harmonic transition-state theory on r2SCAN+rVV10//rev-vdW-DF2 predicts that the reaction NH3* → NH2* + H* on Rh(211) precovered with 9.4 NH per nm² (1.07 nm² cell) (remark: the same calculation in rev-vdW-DF2 missed its lab check on clean surfaces' barriers; the slab's lower magnetic state isn't used) has a log10 of the forward rate constant in s⁻¹ (200 °C) of 0.5, a log10 of the forward rate constant in s⁻¹ (300 °C) of 2.4, a log10 of the forward rate constant in s⁻¹ (400 °C) of 3.8, a log10 of the backward rate constant in s⁻¹ (300 °C, per site at unit coverages) of 1.1 and a log10 of the reaction probability per collision from the gas (300 °C, if the layer doesn't block it) of -8.3.